With DFT (PBEsol), we obtain for MoCo2B4 [No. 71] (-3% biaxial strain in the (010) plane) a longest distance from B to its first shell of neighbours of 2.044 Å and a strain normal to the (010) plane of 2.235 %.
With PBE+D3(BJ), we obtain for AlB3N4 [No. 25] (at 2 GPa) a longest distance from B to its first shell of neighbours of 1.577 Å and a change in volume of -5.562 %.